First-principles data

- ZrCoSi (space group Pnma): DFT (PBEsol) density of states within about 0.4 eV of the Fermi energy 0.708 states/eV per atom
- rock-salt LuSe (space group Fm-3m): vdW-DF-cx density of states within about 0.4 eV of the Fermi energy 0.428 states/eV per atom
- B20 PtAl (space group P213), Pd substituting for Al, 1 in 16: AM05 density of states within about 0.4 eV of the Fermi energy 0.331 states/eV per atom
- In2AlSb3 (space group Cmc21), zinc atom occupying an aluminum lattice site, 1 in every 4 substituted: DFT (PBEsol) density of states within about 0.4 eV of the Fermi energy 0.352 states/eV per atom
- BaSr2Zn (space group P4mm), neutral strontium vacancy (12-fold site), periodic cell with 32 atoms: DFT (PBEsol) density of states within about 0.4 eV of the Fermi energy 1.087 states/eV per atom
- Be12Pd (space group I4/mmm), neutral Pd vacancy, 52-atom cell: r2SCAN+SOC density of states within about 0.4 eV of the Fermi energy 0.171 states/eV per atom
- MgPd2Ag (space group P4/mmm), gold atom occupying a palladium lattice site, 1 in every 16 substituted: DFT (LDA) (remark: doubtful: the average over energy may be far from the value at the Fermi level itself, and can even change the other way) density of states within about 0.4 eV of the Fermi energy 0.344 states/eV per atom
- Y8GeTe3Se3 (space group R-3m), sulfur atom occupying a tellurium lattice site, 1 in every 6 substituted: DFT (LDA) density of states within about 0.4 eV of the Fermi energy 0.468 states/eV per atom
- BaInO3 (space group Pm-3m): SG4 density of states within about 0.4 eV of the Fermi energy 0.903 states/eV per atom
- ordered Ta2.5Nb0.5Te4 (space group Pm): DFT (r2SCAN) density of states within about 0.4 eV of the Fermi energy 0.380 states/eV per atom, alloy formation enthalpy from the P63/m parent compounds Nb3Te4 and Ta3Te4 -0.943 meV/atom
- VMoPt4Si6 (space group Pm), neutral nitrogen interstitial defect, periodic cell with 24 atoms: DFT (r2SCAN) density of states within about 0.4 eV of the Fermi energy 0.205 states/eV per atom, spin polarisation of the electronic states near the Fermi level 6.03 %, total spin magnetic moment of the cell 0.753 μ_B, highest spin moment of any atom 0.554 μ_B
- Ta3Ti3WCo5 (space group Imm2): DFT (PBEsol) density of states within about 0.4 eV of the Fermi energy 1.089 states/eV per atom, spin polarisation of the electronic states near the Fermi level 9.59 %, highest spin moment of any atom 0.839 μ_B, alloy formation enthalpy from the Immm parent compounds Ti6WCo5 and Ta6WCo5 1.325 meV/atom
- BaAuZnIn (space group R3m), neutral nitrogen interstitial defect, periodic cell with 32 atoms: BEEF-vdW density of states within about 0.4 eV of the Fermi energy 0.557 states/eV per atom
- Sn4BiP2 (space group C2/m): DFT (PBEsol) density of states within about 0.4 eV of the Fermi energy 0.429 states/eV per atom
- TiRhCuAl (space group F-43m): hybrid DFT (HSE06) density of states within about 0.4 eV of the Fermi energy 0.558 states/eV per atom
- La2SnGe2 (space group P4/mbm), lead atom occupying a tin lattice site, 1 in every 6 substituted: rMS-RPBEl density of states within about 0.4 eV of the Fermi energy 0.444 states/eV per atom
- VB3 (space group R-3m), neutral boron self-interstitial, periodic cell with 32 atoms: r2SCAN+rVV10 density of states within about 0.4 eV of the Fermi energy 0.214 states/eV per atom
- Zr2VCu3 (space group R-3m): hybrid DFT (HSE06) density of states within about 0.4 eV of the Fermi energy 0.657 states/eV per atom, spin polarisation of the electronic states near the Fermi level -25.37 %, Voigt–Reuss–Hill shear modulus 31.20 GPa, Hill Young's modulus EH 85.16 GPa, elastic stiffness constant C11 140.3 GPa, elastic stiffness constant C12 104.0 GPa
- La2VRh3As4 (space group P-4m2), neutral lanthanum vacancy, periodic cell with 30 atoms: DFT (PBEsol) density of states within about 0.4 eV of the Fermi energy 0.603 states/eV per atom, spin polarisation of the electronic states near the Fermi level 8.76 %, total spin magnetic moment of the cell 4.809 μ_B, highest spin moment of any atom 1.473 μ_B
- Pd2ZrSi2 (space group I4/mmm): hybrid DFT (HSE06) density of states within about 0.4 eV of the Fermi energy 0.379 states/eV per atom, Voigt–Reuss–Hill shear modulus 62.83 GPa, Hill Young's modulus EH 168.3 GPa, polycrystalline Poisson's ratio ν (Hill average) 0.339, polycrystalline longitudinal elastic wave velocity vl 5.823 km/s, shear sound speed (polycrystalline) 2.872 km/s
- AuIn2 (space group Fm-3m), magnesium atom occupying an indium lattice site, 1 in every 16 substituted: OFR2 (remark: doubtful) density of states within about 0.4 eV of the Fermi energy 0.311 states/eV per atom
- Ti2C (space group I41/amd): MS1 density of states within about 0.4 eV of the Fermi energy 0.494 states/eV per atom
- V7Rh (space group Im-3m): hybrid DFT (HSE06) density of states within about 0.4 eV of the Fermi energy 0.924 states/eV per atom
- ordered Ta0.375Nb0.625N (space group P-6m2): hybrid DFT (HSE06) density of states within about 0.4 eV of the Fermi energy 0.142 states/eV per atom